Ag3Zn3Al2 [C2/m] by DFT (r2SCAN) -> theoretical band gap 0.00 eV
YNiZn3 [P21/m] by HSE12s -> DOS near EF (about ±0.2 eV) 0.508 states/eV per atom